Simulation summary

coincidence interface of Si-terminated CoSi2(111) with Ru(0001), heterointerface cell of 7:13 surface cells at 5.2°, Ru lattice strained to fit by 2% and 2% by RPBE (remark: the same calculation in r2SCAN missed its lab check; an idealized interface) => interfacial adhesion energy 3.19 J/m²